## an adatom of Au on free-standing monolayer TiS3
hybrid DFT (HSE06) results
remark: depends on the cell's size; not checked against measurements
binding energy of the free neutral atom to the sheet (positive if bound): 0.94 eV

## clean Al(100) + 3.1 F/nm², recoil ejection of AlF from the surface, kick along the outward normal to the group AlF as a whole with ligands that it shared with its neighbours, which has 7 Al-Al and 1 F-Al bonds to the surface and whose Al lies 3.82 Å below the highest atom, 1.27 nm² cell at 0 K
r2SCAN+rVV10 on r2SCAN geometries results
remark: the same calculation in r2SCAN missed its lab check on differences between elements' cohesive energies
unrelaxed binding energy of AlF (cost of removal as a neutral unit, all atoms fixed): 5.13 eV

## hydroxylated β-Ga2O3(010), with 5.8 terminal OH and 5.8 bridging OH per nm², reaction O-H* + GaI3 → O-GaI2* + HI (first ligand exchange), 1.37 nm² cell
r2SCAN+rVV10 results
d_Ga-O (new bond, final state): 1.90 Å

## bare monoclinic HfO2(-111), one impact of a neutral 50 eV Ar atom, incident at 30° from the normal, on a line that passes 1.97 Å from O 1.0 Å below the top and 0.48 Å from Hf 1.5 Å below the top, slab at 0 K
r2SCAN molecular dynamics results
remark: one trajectory, not a mean
Ar projectile depth at deepest penetration (from the topmost host atom, positive downward): 0.11 Å
minimum over time of the distance from the projectile to the nearest Hf atom: 1.42 Å
minimum over time of the distance from the projectile to the nearest O atom: 1.96 Å
maximum recoil energy of any O target atom: 2.01 eV
maximum recoil energy of any Hf target atom: 17.78 eV

## monoclinic ZrO2 in P21/c, Mn on Zr's site, charge +1, spin 2, about C1 symmetry, nucleus: Zr with 7 O at 2.04 to 2.28 Å, 3.14 Å from the atom with the most spin
DD-PBE0 on HSE06 geometries results
remark: hardly checked against measurements for such a metal; the isotropic part is numerically unsure by about 3 MHz; the isotropic part lacks core polarization
⁹¹Zr Fermi contact term A_iso: -3.72 MHz

## ruthenium monosilicide (RuSi) in Pm-3m, No. 221, Na atom occupying a Ru lattice site, chemical potentials bounded by the elemental phases or spontaneous vacancy formation, competing compounds not considered
PBEsol on r2SCAN geometries results
remark: not checked against measurements
solution energy of Na under Ru-rich conditions, relative to bulk Na: 3.64 eV
solution energy of Na under Si-rich conditions, relative to bulk Na: 2.72 eV

## gaseous BI2, name: boron diiodide
binary-encounter-Bethe (BEB) theory on G0W0 levels//ωB97X-D3(BJ) results
remark: not checked against measurements
Maxwellian electron-impact ionization rate coefficient at Te = 2 eV: 7.4e-16 m³/s
Maxwellian electron-impact ionization rate coefficient at Te = 3 eV: 5.1e-15 m³/s
Maxwellian electron-impact ionization rate coefficient at Te = 5 eV: 2.8e-14 m³/s
Maxwellian electron-impact ionization rate coefficient at Te = 10 eV: 1.2e-13 m³/s

## short-circuited TiN(111)/ZrO2(001)/TiN(111) capacitor with a polar Pca2_1 film and Ti-terminated electrodes, 8 cation planes thick, rock-salt TiN strained to fit the film, abrupt single-domain model, polarization counted from cubic fluorite, with 1 O removed for each outermost cation at its top interface, polarized away from the top interface
RPBE on r2SCAN+rVV10 geometries results
remark: not checked against measurements; includes any change in the interface's reconstruction
relative formation energy ΔEf (stoichiometric interface as zero, O2 reservoir at 0 K, uncorrected): 4.72 eV per O removed